MnSn$_{4}$ (space group Im-3m, cubic)
functional: DFT-r2SCAN
net spin moment: 0.78 μ_B/atom